First-principles data

Q: What does HSE06 give for CdHg₂TeSSe [P2₁] (remark: doubtful: it includes the strain energy of another functional's geometry)?
A: The energy of mixing from CdHg2S2Se and CdHg2Te2Se in the Cmc21 structure is 7.433 meV/atom.